Simulation summary

With HSE06-D3(BJ)//r2SCAN+rVV10, we obtain for the reaction Hf(OiPr)4 → Hf(OiPr)3* + OiPr* (Hf(OiPr)4 = tetraisopropoxohafnium) on amorphous Al2O3 surface bearing 7.2 OH groups per nm² (2.22 nm² cell) (remark: not checked against measurements; one patch of a glass that a learned potential made; other bonds change too; the slab has a lower form) a reaction energy before product desorption, relative to the separated reactants of -2.89 eV.